DFT results

When Sb4Se3S3 [P21/m] is calculated with r²SCAN+rVV10, the closest Sb–S contact distance is 2.46 Å and the closest Sb–Se contact distance is 2.66 Å.
We ran r²SCAN+U+rVV10 on SrMnI$_{4}$ [C2/m, monoclinic] and found that its closest Mn–I contact distance is 2.92 Å and its closest Sr–I contact distance is 3.23 Å.
When La$_{3}$MoO$_{6}$ [R$\bar{3}$, rhombohedral] is calculated with r²SCAN+U, the closest Mo–O contact distance is 2.15 Å and the closest La–O contact distance is 2.37 Å.
We ran r2SCAN on Al2O3 [Pna21] and found that its closest Al–O contact distance is 1.74 Å.
We ran r²SCAN+rVV10 on Ni$_{2}$Te [P$\bar{3}$m1, trigonal] and found that its shortest Ni–Ni bond length is 2.40 Å and its closest Ni–Te contact distance is 2.48 Å.
When Ba$_{2}$SrTeO$_{6}$ [R$\bar{3}$, rhombohedral] is calculated with r2SCAN, the closest Te–O contact distance is 1.93 Å, the closest Sr–O contact distance is 2.41 Å and the closest Ba–O contact distance is 2.78 Å.
When ScHf2Fe3 [P4/mmm] is calculated with r2SCAN, the closest Hf–Fe contact distance is 2.65 Å and the closest Sc–Fe contact distance is 2.73 Å.
When Hf$_{3}$ZrO$_{8}$ [I$\bar{4}$2m, tetragonal] is calculated with r2SCAN, the closest Hf–O contact distance is 2.06 Å and the closest Zr–O contact distance is 2.07 Å.
When Bi$_{4}$As$_{3}$S [Pm, monoclinic] is calculated with r²SCAN+rVV10, the closest Bi–As contact distance is 2.80 Å and the closest Bi–S contact distance is 2.81 Å.
When TaVO5 [P4/n] is calculated with r2SCAN, the closest V–O contact distance is 1.71 Å and the closest Ta–O contact distance is 1.82 Å.
When CrIrCl6 [C2] is calculated with r²SCAN+U+rVV10, the closest Cr–Cl contact distance is 2.35 Å and the closest Ir–Cl contact distance is 2.35 Å.
When alpha-niobium subcarbide [Pnma, orthorhombic] is calculated with r2SCAN, the closest Nb–C contact distance is 2.18 Å.